a single Mo adatom at a B step (with a triangular microfacet) of Cu(111) by r2SCAN+rVV10 (remark: this method missed its lab check on metal adatoms; one such structure, met by chance) -> Ead from the free atom, after surface incorporation or rearrangement -3.507 eV